Computed values

Within ωB97M-V//ωB97X-D3(BJ), the gas-phase dissociative electron attachment e⁻ + RhCp(CO) → RhCp⁻ + CO (remark: not checked against measurements; a ground state's spin is unsure) is found to have a reaction threshold energy from thermochemistry at 0 K of 1.19 eV.